compound & space group & functional & result \\
\hline
Hf$_6$Co$_5$Cu & Immm & r2SCAN & magnetic moment 0.35 Bohr magnetons per atom \\
BaLaON & Pca2$_1$ & r2SCAN & conduction-band effective mass 0.48 mₑ \\
TiFe$_{14}$Al & Cmmm & r2SCAN & magnetic moment 2.12 Bohr magnetons per atom \\
ZrPt3Al2 & P63/mmc & r2SCAN & volume-normalized absorption cross section of a small nanosphere in water (400–700 nm) 13 μm²/μm³; volume-normalized absorption cross section of a small nanosphere in water (700–1350 nm) 7.9 μm²/μm³ \\